Computed values

Calculations on ordered SrS₀.₂Se₀.₈ (I4/mmm) with PET-OMat-S (machine-learned potential) yield a lowest zone-center optical phonon frequency (negative if imaginary) of 43.21 cm⁻¹. Calculations on Ca2 O3 Sr1 (P-3m1) with MACE-MPA-0+D3(BJ) (machine-learned potential) yield a lowest zone-center optical phonon frequency (negative if imaginary) of 121.0 cm⁻¹. Calculations on Ga3 La1 Pt1 (I4mm) with PBEsol yield a lowest zone-center optical phonon frequency (negative if imaginary) of 64.78 cm⁻¹. Calculations on Hf3 S2 Se1 Te3 (P31m) with optB88-vdW yield a lowest zone-center optical phonon frequency (negative if imaginary) of 57.29 cm⁻¹. Calculations on Mg2CuNiGe2 (Ibam) with MACE-MPA-0 (machine-learned potential) yield a lowest zone-center optical phonon frequency (negative if imaginary) of 70.85 cm⁻¹. Calculations on Mg2Zn3S4Se (Cm) with PBEsol yield a lowest zone-center optical phonon frequency (negative if imaginary) of 58.06 cm⁻¹. With PET-MAD-S 1.6 (machine-learned potential), we obtain for Mg2HgZn2Te5 (Imm2) a lowest zone-center optical phonon frequency (negative if imaginary) of 27.81 cm⁻¹. Calculations on InCuGa2O4 (P-6m2) with SevenNet-0 (machine-learned potential) yield a lowest zone-center optical phonon frequency (negative if imaginary) of 27.15 cm⁻¹. With GAM, we obtain for Al5 In1 (P4/mmm) a lowest zone-center optical phonon frequency (negative if imaginary) of 86.78 cm⁻¹. Calculations on Sn1 Y2 Zn1 (P2₁/m) with PET-OMat-S (machine-learned potential) yield a lowest zone-center optical phonon frequency (negative if imaginary) of 62.53 cm⁻¹. Calculations on Ti4Al3 (P63/m) with PBEsol yield a lowest zone-center optical phonon frequency (negative if imaginary) of 151.2 cm⁻¹. With PET-MAD-S 1.6 (machine-learned potential), we obtain for In5S7 (C2/m) a lowest zone-center optical phonon frequency (negative if imaginary) of 23.65 cm⁻¹. Calculations on Ge11C (C2) with PET-MAD-S 1.6 (machine-learned potential) yield a lowest zone-center optical phonon frequency (negative if imaginary) of 58.85 cm⁻¹. Calculations on Hf1 N5 Ti2 Zr2 (I4mm) with SevenNet-l3i5 (machine-learned potential) yield a lowest zone-center optical phonon frequency (negative if imaginary) of 90.68 cm⁻¹. Calculations on Ca1 Ga1 Ge1 Rh2 (I4mm) with PBEsol yield a lowest zone-center optical phonon frequency (negative if imaginary) of 128.1 cm⁻¹. Calculations on ZnV2O6 (Amm2) with PBEsol yield a lowest zone-center optical phonon frequency (negative if imaginary) of 47.44 cm⁻¹, a ⟨ε∞⟩ of 4.126 and a n_avg (long-wavelength limit, mean over directions) of 2.031. Calculations on Ta5 W2 (R-3m) with PBEsol yield a lowest zone-center optical phonon frequency (negative if imaginary) of 110.0 cm⁻¹. Calculations on Ba1 Co4 P4 Y1 (P4/mmm) with r2SCAN yield a lowest zone-center optical phonon frequency (negative if imaginary) of 83.43 cm⁻¹. With PBEsol, we obtain for Co1 Cu5 Ti6 (Cmm2) a lowest zone-center optical phonon frequency (negative if imaginary) of 56.62 cm⁻¹. Calculations on ordered AlAs₀.₆Sb₀.₄ (R3m) with PET-MAD-S 1.6 (machine-learned potential) yield a lowest zone-center optical phonon frequency (negative if imaginary) of 41.82 cm⁻¹. Calculations on Sr3Mg2 (P4/mmm) with PET-OMAD-S (machine-learned potential) yield a lowest zone-center optical phonon frequency (negative if imaginary) of 34.07 cm⁻¹. With PBEsol, we obtain for Ga2 In3 P1 Sb4 (R3m) a lowest zone-center optical phonon frequency (negative if imaginary) of 26.75 cm⁻¹. With PBEsol, we obtain for Pb1 Se2 Sr1 (R-3m) a lowest zone-center optical phonon frequency (negative if imaginary) of 56.15 cm⁻¹, a ⟨ε∞⟩ of 8.581 and a n_avg (long-wavelength limit, mean over directions) of 2.929. With MACE-MPA-0 (machine-learned potential), we obtain for Ge3 N4 O3 Y2 (P-42₁m) a lowest zone-center optical phonon frequency (negative if imaginary) of 61.33 cm⁻¹. Calculations on Mo2 S5 Se3 Sn2 (Cm) with PET-MAD-S 1.6+D3(BJ) (machine-learned potential) yield a lowest zone-center optical phonon frequency (negative if imaginary) of 38.81 cm⁻¹. Calculations on KAgF5 (C2/m) with PBEsol yield a lowest zone-center optical phonon frequency (negative if imaginary) of 79.91 cm⁻¹. With PBEsol, we obtain for C2 In1 Zn1 Zr4 (P-6m2) a lowest zone-center optical phonon frequency (negative if imaginary) of 46.25 cm⁻¹. Calculations on Br6 Cs2 Mn1 (Fm-3m) with PET-OMat-S (machine-learned potential) yield a lowest zone-center optical phonon frequency (negative if imaginary) of 31.13 cm⁻¹. With PET-OMat-S+D3(BJ) (machine-learned potential), we obtain for Ga1 In3 S1 Se3 (Pmc2₁) a lowest zone-center optical phonon frequency (negative if imaginary) of 17.50 cm⁻¹. With PBEsol, we obtain for Cd3 Mg1 S3 Se1 (Cm) a lowest zone-center optical phonon frequency (negative if imaginary) of 41.15 cm⁻¹. Calculations on Pd8 Pt1 Zn2 (C2/m) with SevenNet-0 (machine-learned potential) yield a lowest zone-center optical phonon frequency (negative if imaginary) of 51.23 cm⁻¹. With MACE-MPA-0 (machine-learned potential), we obtain for V3Ru5 (Pbam) a lowest zone-center optical phonon frequency (negative if imaginary) of 72.50 cm⁻¹.